TlW2MoO8 in P-3m1; r2SCAN+U; modulus of the Mo atomic spin moment with SO coupling: 1.69 Bohr magnetons
TlPdPu2S4 in Cmcm; r2SCAN; modulus of the Pd atomic spin moment with SO coupling: 0.29 Bohr magnetons; modulus of the Pu atomic spin moment with SO coupling: 4.37 Bohr magnetons; modulus of the S atomic spin moment with SO coupling: 0.10 Bohr magnetons; net spin moment with SOC: 8.72 μB per formula unit
Ni2Pt in Immm; r2SCAN; modulus of the Ni atomic spin moment with SO coupling: 0.88 Bohr magnetons; modulus of the Pt atomic spin moment with SO coupling: 0.38 Bohr magnetons; net spin moment with SOC: 1.99 μB per formula unit
Eu4LuSn3S12 in Pmc21; r2SCAN; modulus of the Eu atomic spin moment with SO coupling: 6.63 Bohr magnetons; net spin moment with SOC: 13.46 μB per formula unit
KPu2F6 in I4/mmm; r2SCAN+U; modulus of the Pu atomic spin moment with SO coupling: 4.67 Bohr magnetons; net spin moment with SOC: 10.73 μB per formula unit
CrMn2SnN in P4/mmm; r2SCAN; modulus of the Cr atomic spin moment with SO coupling: 2.64 Bohr magnetons; modulus of the Mn atomic spin moment with SO coupling: 3.34 Bohr magnetons
HfZr3Co2 in Fmm2; r2SCAN; modulus of the Co atomic spin moment with SO coupling: 0.83 Bohr magnetons
Na3InU3Se8 in R-3m; r2SCAN+rVV10; modulus of the U atomic spin moment with SO coupling: 2.27 Bohr magnetons; net spin moment with SOC: 7.54 μB per formula unit
RaCeCuS3 in Cmcm; r2SCAN+rVV10; modulus of the Ce atomic spin moment with SO coupling: 0.98 Bohr magnetons
Hf2CoRh in P4/mmm; r2SCAN; modulus of the Co atomic spin moment with SO coupling: 1.60 Bohr magnetons; modulus of the Rh atomic spin moment with SO coupling: 0.21 Bohr magnetons; net spin moment with SOC: 1.49 μB per formula unit
La2Ni4IrSn3 in P-4m2; r2SCAN; modulus of the Ir atomic spin moment with SO coupling: 0.40 Bohr magnetons; net spin moment with SOC: 0.98 μB per formula unit
NiPt5 in P4/mmm; r2SCAN; modulus of the Ni atomic spin moment with SO coupling: 1.05 Bohr magnetons; net spin moment with SOC: 2.42 μB per formula unit
Sr3CuTa2O9 in C2/m; r2SCAN; modulus of the Cu atomic spin moment with SO coupling: 0.72 Bohr magnetons
Ba2CdPuS5 in Cmc21; r2SCAN+rVV10; modulus of the Pu atomic spin moment with SO coupling: 3.81 Bohr magnetons; net spin moment with SOC: 3.86 μB per formula unit
RbCuPuTe3 in Cmcm; r2SCAN+rVV10; modulus of the Pu atomic spin moment with SO coupling: 4.34 Bohr magnetons
PbCu2(SeO3)2Br2 in Cmcm; r2SCAN; modulus of the Cu atomic spin moment with SO coupling: 0.66 Bohr magnetons
CaIrO3 in R-3; r2SCAN; modulus of the Ir atomic spin moment with SO coupling: 0.40 Bohr magnetons
Rb2FeNpO6 in Fm-3m; r2SCAN+U; modulus of the Fe atomic spin moment with SO coupling: 4.00 Bohr magnetons
Li2NpO3 in Cmmm; r2SCAN+U; modulus of the Np atomic spin moment with SO coupling: 2.47 Bohr magnetons
L12 Pd3Pt; r2SCAN; modulus of the Pd atomic spin moment with SO coupling: 0.25 Bohr magnetons; modulus of the Pt atomic spin moment with SO coupling: 0.27 Bohr magnetons; net spin moment with SOC: 0.98 μB per formula unit
Sr2PuVO6 in P21/c; r2SCAN+U; modulus of the Pu atomic spin moment with SO coupling: 3.33 Bohr magnetons; modulus of the V atomic spin moment with SO coupling: 0.84 Bohr magnetons; net spin moment with SOC: 4.84 μB per formula unit
MnPd6Bi in P4/mmm; r2SCAN; modulus of the Mn atomic spin moment with SO coupling: 4.24 Bohr magnetons; modulus of the Pd atomic spin moment with SO coupling: 0.11 Bohr magnetons; net spin moment with SOC: 4.94 μB per formula unit
PuRhAsH in P4/nmm; r2SCAN; modulus of the Pu atomic spin moment with SO coupling: 4.20 Bohr magnetons
BaCuPuO5 in C2/c; r2SCAN; modulus of the Cu atomic spin moment with SO coupling: 0.26 Bohr magnetons; modulus of the Pu atomic spin moment with SO coupling: 1.36 Bohr magnetons; net spin moment with SOC: 0.92 μB per formula unit